First-principles data

Crystal  Space group  Case  Functional  Remark  Result
Au2 Ca1 Ge2  I4/mmm, no. 139  Ca_Au (q = 0) defect, 25-atom supercell, referenced to the pure elements  PET-OMAD-S (machine-learned potential)  -  defect formation enthalpy ΔHf -0.28 eV
Cl4 Cs2 O2 Ru1(100) slab  I4/mmm, no. 139  slab thickness = 7.2 Å  r2SCAN  -  surface formation energy 0.10 J/m2
Hg4 S1 Se3  Pmn21, no. 31  As_Se defect (site 1 of 2), site fraction 1/12  PBEsol  -  substitution energy 1.21 eV
Cd2 O1 S1(110) slab  Cmc21, no. 36  slab thickness = 7.0 Å  AM05  doubtful: the cells may differ in a second way, such as a distortion that only some of them made, so their differences needn't come from the stated change  VBM depth below vacuum 5.81 eV
Ba1 O6 Ru2 Sr1  P63/mmc, no. 194  -  rMS-RPBEl  doubtful: it includes the strain energy of another functional's geometry  formation energy from the elements -1.64 eV per atom
In1 La1 Mg1 Sr1  -  (110)-oriented film, ~14 Å thick  PBEsol  -  electron work function 3.16 eV
Ba1 Fe1 Mn1 P2  -  (100)-oriented film, about 8 Å thick, with vanadium in place of the outermost manganese  vdW-DF2  -  magnetic moment per atom 0.63 μB per atom
Al6 Co5 Fe1(010) slab  Cmmm, no. 65  slab thickness = 12.0 Å  r²SCAN-L  -  average DOS within approximately ±0.2 eV of the Fermi level 0.550 states/eV per atom
Cs1 Na2 Rb1 S2  P4mm, no. 99  V_Na (q = 0) defect, 48-atom supercell, referenced to the pure elements  HSE06  doubtful: it includes the strain energy of another functional's geometry  defect formation enthalpy ΔHf 3.20 eV
Ca2 Pd2 Si1  Fdd2, no. 43  V_Si (q = 0) defect, 30 atoms per supercell  MS1  -  average DOS within approximately ±0.4 eV of the Fermi level 0.363 states/eV per atom
Fe3Co2Ni  P3m1  (11-20) surface, 4.9 Å film  PBEsol  not the ground state  electron work function 4.30 eV
Al5 Ni2  -  (001)-oriented film, ~10 Å thick  LDA  -  electron work function 4.62 eV
Pd1 Zn7  Fm-3m, no. 225  Li_Pd defect, site fraction 1/4  r2SCAN  doubtful  substitution energy 0.93 eV
Pt6In8Si  R-3  -  PBEsol  -  average DOS within approximately ±0.4 eV of the Fermi level 0.256 states/eV per atom; GH 45.32 GPa; VRH Young's modulus 121.9 GPa; elastic stiffness c11 180.0 GPa; elastic stiffness c12 109.4 GPa; elastic stiffness c13 99.49 GPa
Al1 Mo6  C2/m, no. 12  -  r2SCAN  -  average DOS within approximately ±0.4 eV of the Fermi level 0.630 states/eV per atom
MgTl2SnTe4  I-42m  Al substituting for Sn, 1 in 4  HSE06  -  substitution energy -0.11 eV